Calculated properties

At the GGA-PBEsol level, trigonal CsKBr2 (P-3m1) shows a directional harmonic mean hole mass ⟨1/mh*⟩⁻¹ of 1.394 m_e, a Hill shear modulus of 6.11 GPa, a Young's modulus (Voigt–Reuss–Hill average) of 15.92 GPa, an elastic tensor component C11 of 18.20 GPa and an elastic tensor component C12 of 10.57 GPa.
At the GGA-PBE level, a nanosheet of HfO2 shows a directional harmonic mean hole mass ⟨1/mh*⟩⁻¹ of 2.365 m_e.
At the GGA-PBE level, WN2 (Fd-3m) (remark: doubtful) shows a directional harmonic mean hole mass ⟨1/mh*⟩⁻¹ of 0.353 m_e.
According to DFT-LDA, rhombohedral B5P3N2 (R3m) has a directional harmonic mean hole mass ⟨1/mh*⟩⁻¹ of 0.328 m_e.
At the GGA-PBE level, a nanosheet of Bi2SeTe2 shows a directional harmonic mean hole mass ⟨1/mh*⟩⁻¹ of 0.735 m_e.
According to GGA-PBE, SnSiO4 (F-43m) (remark: doubtful) has a directional harmonic mean hole mass ⟨1/mh*⟩⁻¹ of 2.553 m_e.
At the DFT-LDA level, CSiO4 (P21) shows a directional harmonic mean hole mass ⟨1/mh*⟩⁻¹ of 2.472 m_e.
According to GGA-PBEsol, rhombohedral NaLiNb2O6 (R3) (+3.6% biaxial strain in the (0001) plane) (remark: doubtful) has a directional harmonic mean hole mass ⟨1/mh*⟩⁻¹ of 2.940 m_e.
According to revPBE, orthorhombic Li5PS4Cl2 (Amm2) has a directional harmonic mean hole mass ⟨1/mh*⟩⁻¹ of 1.451 m_e.
At the optB88-vdW level, monoclinic La2LuAlO6 (C2/m) (-1.2% uniaxial strain along [010]) shows a directional harmonic mean hole mass ⟨1/mh*⟩⁻¹ of 1.359 m_e.
According to GGA-PBE, rhombohedral AlH3 (R-3c) (+1% uniaxial strain along [0001]) (remark: doubtful) has a directional harmonic mean hole mass ⟨1/mh*⟩⁻¹ of 2.772 m_e.
At the GGA-PBEsol level, a nanosheet of Bi2Te3 (remark: doubtful: two programs disagree under PBEsol) shows a directional harmonic mean hole mass ⟨1/mh*⟩⁻¹ of 0.614 m_e.
At the GGA-PBEsol level, triclinic YInGeSiO7 (P1) (-1% biaxial strain in the (001) plane) (remark: doubtful) shows a directional harmonic mean hole mass ⟨1/mh*⟩⁻¹ of 1.853 m_e.
At the optB88-vdW level, hexagonal ZnLa2P2Te (P-6m2) shows a directional harmonic mean hole mass ⟨1/mh*⟩⁻¹ of 0.490 m_e.
According to GGA-PBEsol, orthorhombic AgCd2GaS4 (Pmn2_1) has a directional harmonic mean hole mass ⟨1/mh*⟩⁻¹ of 0.371 m_e.
At the GGA-PBE level, Y2ScAlN4 (I4/mmm) shows a directional harmonic mean hole mass ⟨1/mh*⟩⁻¹ of 0.356 m_e, a Hill shear modulus of 126.9 GPa, a Young's modulus (Voigt–Reuss–Hill average) of 305.9 GPa, an elastic tensor component C11 of 315.9 GPa and an elastic tensor component C12 of 93.70 GPa.
At the GGA-PBEsol level, rhombohedral Al3BP4 (R3m) shows a directional harmonic mean hole mass ⟨1/mh*⟩⁻¹ of 0.343 m_e.
At the GGA-PBEsol level, monoclinic Cu2Sc2S3Se (C2) (at 0.5 GPa) (remark: doubtful) shows a directional harmonic mean hole mass ⟨1/mh*⟩⁻¹ of 1.522 m_e.
According to GGA-PBEsol, orthorhombic Ba2SrTi3O9 (Amm2) (-1.5% biaxial strain in the (001) plane, other dimensions held) (remark: doubtful) has a directional harmonic mean hole mass ⟨1/mh*⟩⁻¹ of 1.147 m_e.
At the r²SCAN level, monoclinic InGa2Al2As5 (Cm) shows a directional harmonic mean hole mass ⟨1/mh*⟩⁻¹ of 0.154 m_e.
At the GGA-PBEsol level, ScInN2 (Amm2) shows a directional harmonic mean hole mass ⟨1/mh*⟩⁻¹ of 0.662 m_e.
According to GGA-PBEsol, rhombohedral La4Ti3O12 (R-3) has a directional harmonic mean hole mass ⟨1/mh*⟩⁻¹ of 1.215 m_e.
According to GGA-PBE, orthorhombic SnSi5 (Imm2) has a directional harmonic mean hole mass ⟨1/mh*⟩⁻¹ of 0.186 m_e.
At the GGA-PBE level, a nanosheet of HfZrSe4 (+3% uniaxial strain along a shortest lattice vector) shows a directional harmonic mean hole mass ⟨1/mh*⟩⁻¹ of 0.176 m_e, a total energy per atom referenced to zero strain of 7.558 meV atom⁻¹ and a 2D uniaxial stress σ (positive in tension) of 1.908 N/m.
At the GGA-PBE level, monoclinic Al3As2Sb (Cm) (on the lattice of Ga3As2Sb) shows a directional harmonic mean hole mass ⟨1/mh*⟩⁻¹ of 0.205 m_e.
At the GGA-PBE level, tetragonal HfSnSiGeO8 (I-4m2) shows a directional harmonic mean hole mass ⟨1/mh*⟩⁻¹ of 2.402 m_e.
According to GGA-PBEsol, tetragonal K2PdCl4 (P4/mmm) (+2.4% biaxial strain in the (100) plane) (remark: doubtful) has a directional harmonic mean hole mass ⟨1/mh*⟩⁻¹ of 5.487 m_e.
According to vdW-DF-cx, tetragonal BaSnHf2O6 (P4/mmm) (remark: doubtful) has a directional harmonic mean hole mass ⟨1/mh*⟩⁻¹ of 1.438 m_e.
At the PBE+D3(BJ) level, orthorhombic W3MoSe8 (Pmm2) shows a directional harmonic mean hole mass ⟨1/mh*⟩⁻¹ of 0.867 m_e.
At the AM05 level, rhombohedral YSc3InN5 (R3m) shows a directional harmonic mean hole mass ⟨1/mh*⟩⁻¹ of 0.399 m_e.
At the GGA-PBEsol level, In5Ga3S8 (C2) shows a directional harmonic mean hole mass ⟨1/mh*⟩⁻¹ of 0.343 m_e.
At the GGA-PBEsol level, tetragonal LiGaO2 (P4_12_12) shows a directional harmonic mean hole mass ⟨1/mh*⟩⁻¹ of 1.681 m_e.